## non-crystalline SiO2 bearing 4.1 surface OH groups per nm², reaction O-H* + Si3H8 → O-SiH2(SiH3)* + SiH4 (first ligand exchange), A_cell = 1.45 nm²
transition-state theory on r²SCAN+rVV10 results
remark: this method missed its lab check on barriers; one patch of a glass that a learned potential made
decadic logarithm of the unimolecular rate constant (s⁻¹) for reaction of the adsorbed complex at 300 °C: -3.6
decadic logarithm of the unimolecular rate constant (s⁻¹) for reaction of the adsorbed complex at 400 °C: -1.3

## β-Si3N4(0001) surface with 6.0 NH2/nm² and 6.0 NH/nm², reaction Si-N-H* + Si2Cl6 → Si-N-Si(SiCl3)Cl2* + HCl (next cycle's ligand exchange; following N-H* + SiCl4 → N-SiCl3* + HCl and then N-SiCl3* + NH3 → N-SiCl2(NH2)* + HCl and then N-SiCl2(NH2)* + NH3 → N-SiCl(NH2)2* + HCl and then N-SiCl(NH2)2* + NH3 → N-Si(NH2)3* + HCl; the grafted Si is bonded to one NH of the surface; SiCl3 = trichlorosilyl), A_cell = 1.50 nm²
transition-state theory on HSE06-D3(BJ)//r²SCAN+rVV10 with a CCSD(T) cluster correction results
remark: r2SCAN+rVV10 missed its lab check on barriers; the products lie above the transition state
decadic logarithm of the unimolecular rate constant (s⁻¹) for reaction of the adsorbed complex at 100 °C: 10.5
decadic logarithm of the unimolecular rate constant (s⁻¹) for reaction of the adsorbed complex at 200 °C: 11.2
decadic logarithm of the unimolecular rate constant (s⁻¹) for reaction of the adsorbed complex at 300 °C: 11.7
decadic logarithm of the unimolecular rate constant (s⁻¹) for reaction of the adsorbed complex at 400 °C: 12.0

## otherwise clean Ge(001)-2×1, reaction CH2CH(CH3)2* → H* + CH2C(CH3)2(g) (β-hydride elimination; the group's β H atom goes to a surface Ge atom that is two bonds from its site) at the two atoms of one dimer (Ge-CH2CH(CH3)2 and Ge-H), 2.56 nm² cell
transition-state theory on r²SCAN+rVV10 results
remark: not checked against measurements; the products lie above the transition state
lg(k/s⁻¹) at 300 °C: 2.3
lg(k/s⁻¹) at 400 °C: 3.9
lg(k/s⁻¹) at 500 °C: 5.2